rev-vdW-DF2 predicts that the reaction Mo(N(CH3)2)3(NH2)* → Mo(HN(CH3)2)(N(CH3)2)2(NH)* on Mo/N-terminated β-Mo2N(001) has a N-H bond length in the transition state (breaking bond) of 1.33 angstrom, a transition-state N–H distance for the bond being formed of 1.27 angstrom, a ν_imag of the transition state (magnitude, slab frozen) of 1360 cm⁻¹, a Bader charge on the adsorbate in the transition state (net) of -0.86 e and a zero-point energy correction to the forward activation energy of -0.15 eV.